{"formula": "Ba4Ag3Zn", "sg": "No. 25", "xc": "DFT-r2SCAN", "electric field gradient (EFG) V_zz at zinc nuclei [×10²¹ V/m²]": 2.93, "Zn quadrupolar asymmetry parameter η_Q": 0.91, "Zn NQCC (absolute value) [MHz]": 8.66, "frequency of the uppermost Zn NQR line [MHz]": 2.32}